nonpolar o-phase (Pbcn) ZrO₂ (100) film with 6 layers of metal ions and vacuum on both sides, indexed on a 5.0 × 5.6 × 5.2 Å cell, with 1 × (O replaced by NH) on each face per 29 Å² cell
functional: r²SCAN+rVV10
remark: not checked against measurements; the Pbcn crystal isn't quite a minimum; it may have no barrier to the lower form; only metastable
relative change in interlayer spacing from the bulk value for cation layers 1 and 2 (layer 1 at the surface, mean of the two faces): -10.4 %
relative change in interlayer spacing from the bulk value for cation layers 2 and 3 (layer 1 at the surface, mean of the two faces): 3.1 %
relative change in interlayer spacing from the bulk value for cation layers 3 and 4 (layer 1 at the surface, mean of the two faces): -4.2 %